Computed values

[DFT (r2SCAN)] tetragonal LiZrP (#139): volume = 16.0 Å³ per atom
[r²SCAN+rVV10] CsGdZnPo3 (Cmcm): volume = 38.1 Å³ per atom
[DFT (r2SCAN)] monoclinic Na₂LiUS₄ (#10): volume = 21.4 Å³ per atom
[DFT (r2SCAN)] Ca2Au6Si3 (P-62m): volume = 19.7 Å³ per atom
[r²SCAN+rVV10] monoclinic Cs₃Dy₂TmSe₆ (#12): volume = 31.5 Å³ per atom
[DFT (r2SCAN)] orthorhombic Ce₂HfVN₅ (#36): volume = 12.8 Å³ per atom
[r²SCAN+U] monoclinic SrFePoO₆ (#5): volume = 14.5 Å³ per atom
[DFT (r2SCAN)] rhombohedral Sc₃NbAl₈ (#160): volume = 17.3 Å³ per atom
[DFT (r2SCAN)] tetragonal SrCa₂Mg (#123): volume = 40.5 Å³ per atom
[r²SCAN+rVV10] monoclinic Rb₂Li₂PaSe₄ (#12): volume = 27.6 Å³ per atom
[DFT (r2SCAN)] triclinic NbV₇Mo₄ (#2): volume = 14.4 Å³ per atom
[DFT (r2SCAN)] CoRh6Pt2 (C2/m): volume = 13.9 Å³ per atom
[r²SCAN+rVV10] rhombohedral Sb₄Se₃ (#166): volume = 28.4 Å³ per atom
[DFT (r2SCAN)] TaZnGa2 (P4/mmm): volume = 15.3 Å³ per atom
[r²SCAN+rVV10] monoclinic Ba₂CaYTe₄ (#10): volume = 35.8 Å³ per atom
[DFT (r2SCAN)] monoclinic NaCrP₂S₆ (#14): volume = 23.0 Å³ per atom
[DFT (r2SCAN)] Ca12Zn6Ga (Im-3): volume = 29.6 Å³ per atom
[DFT (r2SCAN)] Ba2LaZrO6 (C2/m): volume = 16.8 Å³ per atom
[r²SCAN+U] monoclinic RbPuO₃Cl (#11): volume = 21.0 Å³ per atom
[DFT (r2SCAN)] tetragonal Sc₄RhAl₃ (#123): volume = 18.5 Å³ per atom
[DFT (r2SCAN)] Ra2ScNpO6 (Fm-3m): volume = 15.8 Å³ per atom
[DFT (r2SCAN)] rhombohedral AmIrH₆ (#166): volume = 8.8 Å³ per atom
[DFT (r2SCAN)] CrAlSi (Cm): volume = 12.7 Å³ per atom
[r²SCAN+rVV10] trigonal Sn₂Bi₂Po₅ (#164): volume = 35.5 Å³ per atom